DFT results

formula; space group; case; method; remark; E_surf [J/m2]
Cs₂TiSnW₂O₁₆As₂; P1; (001) surface plane; r²SCAN; may be polar; 0.29